crystal  space group  theory  remark  enthalpy of formation [eV per atom]  measured
Al4PAs3  R3m  r²SCAN+rVV10  doubtful: it includes the strain energy of another functional's geometry  -0.63  -
cubic perovskite RbZnF3  Pm-3m  DFT (PBEsol)  -  -2.55  -
Mg3S2  R32  DFT (PBE)  doubtful: it includes the strain energy of another functional's geometry  -0.65  -
ZrHf3N4  Pm-3m  DFT (PBE)  -  -1.92  -
defect chalcopyrite HgAl2Se4  I-4  rSCAN  doubtful: it includes the strain energy of another functional's geometry  -0.84  -
Nb2GaC MAX phase  P63/mmc  PET-MAD-S 1.6 (machine-learned potential)  -  -0.63  -
Ga3As2Sb  I-4m2  DFT-LDA  -  -0.22  -
CuInTe2  I-42d  PET-OMAD-S (machine-learned potential)  -  -0.21  formation enthalpy = -107.1 kJ/mol
CdHgSeTe  P3m1  PET-OMAD-S (machine-learned potential)  -  -0.29  -
WMoGe  R3m  PET-OMat-S (machine-learned potential)  -  0.25  -
NbWSi4  P4/mmm  DFT (PBE)  -  -0.41  -
shandite-type Ni3Sn2S2  R-3m  RPBE  doubtful: it includes the strain energy of another functional's geometry  -0.23  -